monoclinic Bi2TaNbO8 (P2, No. 3) was studied in HSE06, where its onset of strong absorption (10 per μm) equals 4.162 eV, its reflectance at 589 nm equals 17.61 %, its refractive index at 589 nm equals 2.446, its extinction coefficient at 589 nm equals 0.000, its refractive index at 193 nm equals 2.665 and its extinction coefficient at 193 nm equals 1.482. A vanadium dopant on a Ge site in rhombohedral GeSb2Te4 (R3m, No. 160) (1 out of 4) was studied in rVV10, where its net spin moment of the cell equals 2.995 μB and its largest spin moment on one atom equals 2.491 μB. Within r²SCAN+D3(BJ), the (010) facet of orthorhombic YPdGa2 (Cmcm, No. 63) (film thickness 5.0 Å) is found to have a surface energy of 1.5 J/m2. Within GGA-PBEsol, an In dopant on a Sn site in cubic MgRhCuSn (F-43m, No. 216) (with 25% indium) (remark: doubtful) is found to have a density of states within about 0.4 eV of the Fermi level of 0.394 states/eV per atom. tetragonal YSc2ZrSb2 (I4mm, No. 107) was studied in r²SCAN+SOC (remark: doubtful: it includes the strain energy of another functional's geometry), where its energy of formation equals -0.9 eV/atom. The (010) facet of orthorhombic ordered Mg0.5Zn0.5Te (Pna21, No. 33) (film thickness 13.3 Å) was studied in OFR2 (remark: doubtful: it includes the strain energy of another functional's geometry), where its surface energy equals 0.3 J/m2. Within r²SCAN, Sc8CoAu5Cu2 (I4/mmm) is found to have a calculated band gap of 0.0 eV. Within GGA-PBEsol, the (10-11) facet of rhombohedral Li3In2 (R-3m, No. 166) (film thickness 7.8 Å) is found to have a work function of 3.2 eV. A Mo dopant on a Nb site (site 3 of 4) in monoclinic Nb4IrPd3Si4 (Pm, No. 6) (1 out of 8) was studied in GGA-PBEsol, where its density of states within about 0.4 eV of the Fermi level equals 0.544 states/eV per atom. rhombohedral PdAu12In6 (R-3, No. 148) was studied in r²SCAN+SOC, where its density of states within about 0.4 eV of the Fermi level equals 0.278 states/eV per atom. Within MS1, the (10-11) facet of rhombohedral Mg2Sc2Pt3 (R-3m, No. 166) (film thickness 11.6 Å) (remark: doubtful: it includes the strain energy of another functional's geometry) is found to have a surface energy of 1.5 J/m2. tetragonal AgSbF4 (P4/mmm, No. 123) was studied in HSE06, where its volume equals 15 Å³/atom. monoclinic NiGeP3 (Cc, No. 9) was studied in HSE06, where its density of states within about 0.2 eV of the Fermi level equals 0.260 states/eV per atom. The (11-20) facet of trigonal Nb2CuCS2 (P3m1, No. 156) (film thickness 5.0 Å) was studied in r²SCAN, where its work function equals 4.7 eV. Within GGA-PBEsol, a neutral La-on-Y antisite in LaY2Cu2Al7 (C2/m) (36-atom cell) is found to have a density of states within about 0.4 eV of the Fermi level of 0.418 states/eV per atom. Within r²SCAN, the (110) surface of Mg5NiZn4 (P4/mmm) (6.7 Å film) (remark: doubtful: the cells may differ in a second way, such as a distortion that only some of them made, so their differences needn't come from the stated change) is found to have a distance between the film's outermost nuclei of 4.786 Å and a shortest distance between two atoms of 2.502 Å. Within PET-MAD-S 1.6 (machine-learned potential), tetragonal Ti3Nb2 (I4/mmm, No. 139) is found to have an energy of formation of 0.1 eV/atom. monoclinic Y6Rh5Ga (C2/m, No. 12) was studied in GGA-PBEsol, where its density of states within about 0.4 eV of the Fermi level equals 0.546 states/eV per atom. Within r²SCAN, a Ru dopant on an Ir site in cubic IrNi7 (Fm-3m, No. 225) (1 out of 4) is found to have a substitution energy of 0.5 eV. The (100) surface of Au4Ag5In (C2/m) (21.7 Å film) was studied in LDA (remark: doubtful), where its density of states within about 0.2 eV of the Fermi level equals 0.258 states/eV per atom. The (100) facet of tetragonal RbCl2 (I4/mmm, No. 139) (film thickness 4.5 Å) was studied in SevenNet-l3i5+D3(BJ) (machine-learned potential), where its surface energy equals 0.2 J/m2. Within HSE06+D3, a sheet of monoclinic SnPtO4 (C2/m, No. 12) (2L) is found to have a mean distance to the nearest neighbour of 2.026 Å, a height between the outermost atoms of 6.304 Å and a mean spacing of the layers of 4.373 Å. Within r²SCAN+D3(BJ), a sheet of hexagonal VSe2 (P63/mmc, No. 194) (4L) is found to have a cleavage energy of 0.5 J/m2. Within GGA-PBEsol, hexagonal Hf4SbAs2P (P-6m2, No. 187) is found to have a lowest optical phonon at the zone centre (negative if imaginary) of 75.37 cm⁻¹.